Simulation summary

We ran diffusion Monte Carlo on cohesion (with LDA's fixed nodes, against r²SCAN) on itsiite (Ba<sub>2</sub>CaSi<sub>4</sub>B<sub>2</sub>O<sub>14</sub>) and found that its correction by diffusion Monte Carlo to the cohesive energy is 0.03 eV per atom.

When hexagonal NaAlPH (P6<sub>3</sub>mc, hexagonal) is calculated with diffusion Monte Carlo on cohesion (with LDA's fixed nodes, against r²SCAN), the correction by diffusion Monte Carlo to the cohesive energy is -0.01 eV per atom.

When Be2Si2AsP3 (C2) is calculated with diffusion Monte Carlo on cohesion (with LDA's fixed nodes, against r²SCAN), the correction by diffusion Monte Carlo to the cohesive energy is -0.11 eV per atom.

When monoclinic Mg<sub>3</sub>Te<sub>2</sub>Se (Cc, monoclinic) is calculated with diffusion Monte Carlo on cohesion (with LDA's fixed nodes, against r²SCAN+rVV10), the correction by diffusion Monte Carlo to the cohesive energy is -0.08 eV per atom.